{"compound": "the gas-phase dissociation MoCpCl(CO)3 → MoCpCl(CO)2 + CO", "method": "r2SCAN-D4//ωB97X-D3(BJ)", "remark": "not checked against measurements; a ground state's spin is unsure", "bond strength (BDE, 0 K) [eV]": 1.39}
{"compound": "the gas-phase dissociation pyridazine → C4H3N2 (SMILES [c]1ccnnc1) + H", "method": "PBE0-D3(BJ)//ωB97X-D3(BJ)", "remark": "not checked against measurements", "bond strength (BDE, 0 K) [eV]": 4.60}
{"compound": "gas-phase dissociation NMe3 → CH2NMe2 + H", "system": "parent molecule: trimethylamine", "method": "ωB97M-V//ωB97X-D3(BJ)", "remark": "not checked against measurements", "bond strength (BDE, 0 K) [eV]": 3.86}
{"compound": "loss of OH from InF2(OH) to give InF2 in the gas phase", "method": "r2SCAN-D4//ωB97X-D3(BJ)", "remark": "not checked against measurements", "bond strength (BDE, 0 K) [eV]": 3.24}
{"compound": "splitting of a free SiF2(NiPr2) molecule into neutral SiF(NiPr2) and F fragments", "method": "PBE0-D3(BJ)//ωB97X-D3(BJ)", "remark": "not checked against measurements", "bond strength (BDE, 0 K) [eV]": 4.51}
{"compound": "the gas-phase dissociation NiCl2(C2H4) → NiCl2 + C2H4", "method": "PBE0-D3(BJ)//ωB97X-D3(BJ)", "remark": "not checked against measurements", "bond strength (BDE, 0 K) [eV]": 0.62}
{"compound": "the gas-phase dissociation C2F5 → CF3 + CF2", "system": "parent molecule: pentafluoroethyl radical", "method": "B2GP-PLYP-D3(BJ)//ωB97X-D3(BJ)", "remark": "not checked against measurements", "bond strength (BDE, 0 K) [eV]": 2.43}
{"compound": "splitting of a free CrCl4 molecule into neutral CrCl3 and Cl fragments", "method": "B2GP-PLYP-D3(BJ)//ωB97X-D3(BJ)", "remark": "not checked against measurements", "bond strength (BDE, 0 K) [eV]": 2.79}
{"compound": "the gas-phase dissociation IrO2(OH) → IrO2 + OH", "method": "PBE0-D3(BJ)//ωB97X-D3(BJ)", "remark": "not checked against measurements", "bond strength (BDE, 0 K) [eV]": 3.54}
{"compound": "loss of CO from Cr(CO)2 to give Cr(CO) in the gas phase", "method": "r2SCAN-D4//ωB97X-D3(BJ)", "remark": "not checked against measurements", "bond strength (BDE, 0 K) [eV]": 1.02}
{"compound": "splitting of a free CF2Cl molecule into neutral CF2 and Cl fragments", "method": "B2GP-PLYP-D3(BJ)//ωB97X-D3(BJ)", "remark": "not checked against measurements", "bond strength (BDE, 0 K) [eV]": 2.09}
{"compound": "gas-phase dissociation CoCp(CO)(PH3) → CoCp(CO) + PH3", "method": "PBE0-D3(BJ)//ωB97X-D3(BJ)", "remark": "not checked against measurements; the double hybrid and the other functionals disagree", "bond strength (BDE, 0 K) [eV]": 0.82}
{"compound": "gas-phase dissociation 2-C5F8 → CF3CFCCCF3 + F", "system": "parent molecule: octafluoro-2-pentyne", "method": "r2SCAN-D4//ωB97X-D3(BJ)", "remark": "not checked against measurements", "bond strength (BDE, 0 K) [eV]": 4.16}
{"compound": "the gas-phase dissociation Ta(tBu)F4 → TaF4 + tBu", "method": "PBE0-D3(BJ)//ωB97X-D3(BJ)", "remark": "not checked against measurements", "bond strength (BDE, 0 K) [eV]": 2.51}
{"compound": "the gas-phase dissociation AlH2(tBu) → AlH(tBu) + H", "method": "ωB97M-V//ωB97X-D3(BJ)", "remark": "not checked against measurements", "bond strength (BDE, 0 K) [eV]": 3.62}
{"compound": "the gas-phase dissociation SnHCl2 → SnCl2 + H", "method": "PBE0-D3(BJ)//ωB97X-D3(BJ)", "remark": "not checked against measurements", "bond strength (BDE, 0 K) [eV]": 1.02}